Ti3N (space group R-3c)
functional: DFT (r2SCAN)
density: 4.75 g/cm³
energy above competing phases: 27 meV/atom
cohesive energy: 5.78 eV/atom
states at Fermi level: 0.75 per eV per atom

HfSiZr (space group #69)
functional: DFT (r2SCAN)
density: 8.70 g/cm³
energy above competing phases: 3 meV/atom
cohesive energy: 6.38 eV/atom
states at Fermi level: 0.43 per eV per atom

I4MgMo3Te4 (space group #160)
functional: r2SCAN+rVV10
density: 6.25 g/cm³
energy above competing phases: 146 meV/atom
cohesive energy: 3.39 eV/atom

Hf2Mo3Si (space group #166)
functional: DFT (r2SCAN)
density: 10.85 g/cm³
energy above competing phases: 110 meV/atom
cohesive energy: 6.06 eV/atom
states at Fermi level: 0.74 per eV per atom

BiGa3InKNa3Sb15 (space group #6)
functional: r2SCAN+rVV10
density: 5.43 g/cm³
energy above competing phases: 17 meV/atom
cohesive energy: 2.75 eV/atom

Ag2Se4SiSr (space group #23)
functional: DFT (r2SCAN)
density: 5.34 g/cm³
energy above competing phases: -4 meV/atom
cohesive energy: 3.66 eV/atom

Ge2Te (space group #63)
functional: r2SCAN+rVV10
density: 5.43 g/cm³
energy above competing phases: 51 meV/atom
cohesive energy: 3.54 eV/atom
states at Fermi level: 0.11 per eV per atom

As2CsGaK6 (space group #12)
functional: DFT (r2SCAN)
density: 1.76 g/cm³
cohesive energy: 1.78 eV/atom